Calculated properties

With transition-state theory on rev-vdW-DF2//r2SCAN+rVV10, we obtain for the reaction HfCp(OMe)3 → Hf(C5H5)(OMe)2* + OMe* (HfCp(OMe)3 = (cyclopentadienyl)trimethoxohafnium) on bare TiN(100) slab (1.16 nm² cell, gas at 10 Pa) (remark: this method missed its lab check on sticking probabilities; crowded by its periodic images; the product can fall back, so it assumes a further step that takes 1 s) a log₁₀ of the net reaction rate per surface site (s⁻¹) at 150 °C, side reactions ignored of -6.7, a log₁₀ of the net reaction rate per surface site (s⁻¹) at 250 °C, side reactions ignored of -5.3, a log₁₀ of the net reaction rate per surface site (s⁻¹) at 350 °C, side reactions ignored of -4.3 and a log₁₀ of the net reaction rate per surface site (s⁻¹) at 450 °C, side reactions ignored of -3.6.
Calculations on the reaction O-H* + MoOF4 → O-MoOF3* + HF on hydroxylated monoclinic ZrO2(-111) with 4.5 bridging OH nm⁻² (1.33 nm² cell, gas at 10 Pa) with transition-state theory on r2SCAN+rVV10 (remark: this method missed its lab check on sticking probabilities; a lower path may exist; includes a rearrangement of the surface; other bonds change too) yield a log₁₀ of the net reaction rate per surface site (s⁻¹) at 150 °C, side reactions ignored of 3.7, a log₁₀ of the net reaction rate per surface site (s⁻¹) at 250 °C, side reactions ignored of 4.2, a log₁₀ of the net reaction rate per surface site (s⁻¹) at 350 °C, side reactions ignored of 4.2 and a log₁₀ of the net reaction rate per surface site (s⁻¹) at 450 °C, side reactions ignored of 4.2.
Calculations on the reaction O-H* + MoO2Cl2 → O-MoO2Cl* + HCl at a full inhibitor layer of benzotriazole (bound by benzotriazole + OH* → C6H4N3* + H2O; 2.1 per nm²) on a-SiO2 slab with 4.1 surface OH per nm² (1.45 nm² cell, gas at 10 Pa) with transition-state theory on r2SCAN+rVV10 (remark: not checked against measurements; one patch of a glass that a learned potential made; the slab has a lower form; with estimated vibrations) yield a log₁₀ of the net reaction rate per surface site (s⁻¹) at 250 °C, side reactions ignored of -2.2, a log₁₀ of the net reaction rate per surface site (s⁻¹) at 400 °C, side reactions ignored of -1.8 and a log₁₀ of the net reaction rate per surface site (s⁻¹) at 550 °C, side reactions ignored of -1.5.
With transition-state theory on optB88-vdW//r2SCAN+rVV10, we obtain for the reaction MoF6 → MoF5* + F* (opening one of the surface's Si-N bonds) on NH2/NH-terminated amorphous Si3N4 (4.3 NH2/nm², 4.3 NH/nm²) (1.16 nm² cell, gas at 10 Pa) (remark: r2SCAN+rVV10 missed its lab check on sticking probabilities; its edge-sharing tetrahedra may be unusually reactive; one patch of a glass that a learned potential made; the product can fall back, so it assumes a further step that takes 1 s; the slab has a lower form; with estimated vibrations) a log₁₀ of the net reaction rate per surface site (s⁻¹) at 150 °C, side reactions ignored of 4.2, a log₁₀ of the net reaction rate per surface site (s⁻¹) at 250 °C, side reactions ignored of 3.7, a log₁₀ of the net reaction rate per surface site (s⁻¹) at 350 °C, side reactions ignored of 1.1 and a log₁₀ of the net reaction rate per surface site (s⁻¹) at 450 °C, side reactions ignored of -0.9.